| compound | system | theory | remark | result |
|---|---|---|---|---|
| pristine RuAl(110) | surface Ru atom (bonded to 6 Al and 4 Ru, and to C of the adsorbate; 0.1 Å above the adsorbate-free surface's top heavy atom) beside intact adsorbed NiCp2, surface coverage 1.00 nm⁻² | RPBE ΔSCF on r²SCAN+rVV10 geometries | its lab check passed, but had no case like this; partly dissociated, with a bond stretched by over 18% | Ru 3d5/2 binding energy shift relative to the substrate peak 0.09 eV |
| W(110) (clean surface) | Ru atom (bonded to 6 C, and to 4 W of the surface) of intact adsorbed RuCp2, surface coverage 0.88 nm⁻² | r²SCAN ΔSCF on r²SCAN+rVV10 geometries | not checked against measurements; partly dissociated, with a bond stretched by over 18%; less sure for a transition metal in a compound | core-level Ru 3d5/2 binding-energy shift (relative to Ru bonded to 10 C in gaseous RuCp2, after adding the adsorbate-free surface's work function) -1.04 eV; initial-state part of the Ru 3d5/2 shift (relative to Ru bonded to 10 C in gaseous RuCp2, after adding the adsorbate-free surface's work function) 2.03 eV; final-state (screening) part of the Ru 3d5/2 shift (relative to Ru bonded to 10 C in gaseous RuCp2, after adding the adsorbate-free surface's work function) -3.07 eV |